First-principles data

* tetragonal GeO₂, +1.5% (001) biaxial strain: PBEsol strain perpendicular to the (001) plane -0.881 %
* PbTiO₃ (P4mm, tetragonal), +1.5% (001) biaxial strain: PBEsol strain perpendicular to the (001) plane -3.298 %
* tetragonal PtS, -1% (001) biaxial strain: PBEsol strain perpendicular to the (001) plane 0.868 %
* C11b Ti₂Pd, -0.75% (001) biaxial strain: PBEsol strain perpendicular to the (001) plane 1.041 %
* B₂NP (P4̄m2, tetragonal), -0.5% (001) biaxial strain: r2SCAN strain perpendicular to the (001) plane 0.237 %
* AlBAs₂ (P4̄m2, tetragonal), +2% (001) biaxial strain: PBEsol strain perpendicular to the (001) plane -1.343 %
* CuAu-ordered Ga₂PAs, -2% (001) biaxial strain: PBEsol strain perpendicular to the (001) plane 1.735 %